{"compound": "rhombohedral AuCrS2", "space_group": "R-3m", "method": "r²SCAN", "largest spin moment on one atom [μB]": 2.871}
{"compound": "NaSmO2", "space_group": "I41/amd", "method": "r2SCAN+SOC", "largest spin moment on one atom [μB]": 4.829, "largest orbital moment on one atom, in size [μB]": 0.641}